{"compound": "In2AlGaAs3Sb", "space_group": "Pm", "method": "HSE06 hybrid DFT", "remark": "doubtful: it includes the strain energy of another functional's geometry", "mixing energy relative to In2Ga2As3Sb and In2Al2As3Sb in the Pm structure [meV/atom]": -3.171}